Calculated properties

triclinic Cs<sub>2</sub>PuO<sub>4</sub>H<sub>2</sub> in P-1, no. 2 / HSE06 hybrid DFT / calculated band gap 2.97 eV
cubic pyrochlore Re<sub>2</sub>Cd<sub>2</sub>O<sub>7</sub> / r2SCAN meta-GGA / largest spin moment within a sphere 0.90 μB / best other order less best altermagnet -86 meV per magnetic atom
monoclinic PdLi<sub>2</sub>NaF<sub>8</sub> in P2/m, no. 10 / r2SCAN meta-GGA / electron mass (at 21° from the normal to the bc plane) 4.1 m_e / electron mass (at 21° from c) 22 m_e
tetragonal ZnFe<sub>5</sub>Sc<sub>2</sub>B<sub>2</sub> in P4/mbm, no. 127 / r2SCAN meta-GGA / states at the Fermi level 0.49 per eV per atom